Calculated properties

Q: What does r2SCAN molecular dynamics give for the recoil ejection of CuH from the surface of H-modified Cu(111) (4.6 H nm⁻² added to the bare surface) (single trajectory, E$_{recoil}$ = 5.276 eV, whole-group kick of CuH (shared ligands counted) outward along the normal, 9 Cu-Cu + 1 Cu-H + 2 H-Cu anchoring bonds, Cu depth 0.91 Å below the highest atom, 0.66 nm² cell at 0 K)?
A: The kinetic energy of CuH along the surface normal at t = 13.99 fs is 4.84 eV, the kinetic energy of CuH along the surface normal at t = 27.17 fs is 4.50 eV, the kinetic energy of CuH along the surface normal at t = 40.34 fs is 3.85 eV, the kinetic energy of CuH along the surface normal at t = 57.94 fs is 2.66 eV, the kinetic energy of CuH along the surface normal at t = 75.54 fs is 1.79 eV and the kinetic energy of CuH along the surface normal at t = 102.15 fs is 0.85 eV.